Calculated properties

Task: estimate the r²SCAN result for rhombohedral Ba2Pd6InSb (space group R-3m).
Answer: real part of the dielectric function at 633 nm 1.0 and ε2 at 633 nm 16

Task: estimate the r²SCAN result for hexagonal Sc3PdIn3Ge2 (space group P-62m).
Answer: real part of the dielectric function at 633 nm 6.8 and ε2 at 633 nm 23

Task: estimate the r²SCAN result for trigonal HfTiInN (space group P-3m1).
Answer: real part of the dielectric function at 633 nm 2.9 and ε2 at 633 nm 24

Task: estimate the r²SCAN result for tetragonal Sc4RhZn3 (space group P4/mmm).
Answer: real part of the dielectric function at 633 nm -1.5 and ε2 at 633 nm 14

Q: What does r²SCAN give for CaCo2Ga (space group P63/mmc)?
A: The real part of the dielectric function at 633 nm is -2.7 and the ε2 at 633 nm is 12.

Task: estimate the r²SCAN result for orthorhombic Sr2Pt3Au4 (space group Fmmm).
Answer: real part of the dielectric function at 633 nm -2.1 and ε2 at 633 nm 22

Task: estimate the r²SCAN result for tetragonal Zr5Mn4Ir (space group P4/mmm).
Answer: real part of the dielectric function at 633 nm -4.9 and ε2 at 633 nm 32

Task: estimate the r²SCAN result for orthorhombic Sc2Ir5B4 (space group Fmmm).
Answer: real part of the dielectric function at 633 nm 13 and ε2 at 633 nm 25

Q: What does r2SCAN+rVV10 give for La3GeS2 (space group P-3m1)?
A: The real part of the dielectric function at 633 nm is 2.8 and the ε2 at 633 nm is 6.6.

Q: What does r²SCAN give for tetragonal TmAu2 (space group I4/mmm)?
A: The real part of the dielectric function at 633 nm is 4.7 and the ε2 at 633 nm is 25.

Task: estimate the r²SCAN result for rhombohedral BaNi12P6 (space group R-3m).
Answer: real part of the dielectric function at 633 nm 0.71 and ε2 at 633 nm 12

Task: estimate the r²SCAN result for tetragonal HfPt5Zn4 (space group P4/mmm).
Answer: real part of the dielectric function at 633 nm -11 and ε2 at 633 nm 14

Q: What does r²SCAN give for LaYGa3 (space group Cmcm)?
A: The real part of the dielectric function at 633 nm is 0.01 and the ε2 at 633 nm is 16.

Q: What does r²SCAN give for tetragonal ZrPd6Te (space group P4/mmm)?
A: The real part of the dielectric function at 633 nm is 11 and the ε2 at 633 nm is 24.

Task: estimate the r²SCAN result for monoclinic Zr2Ti3Si4 (space group P2_1/c).
Answer: real part of the dielectric function at 633 nm 5.2 and ε2 at 633 nm 19

Q: What does r2SCAN+rVV10 give for rhombohedral ordered HgTe0.8S0.2 (space group R3m)?
A: The real part of the dielectric function at 633 nm is 12 and the ε2 at 633 nm is 10.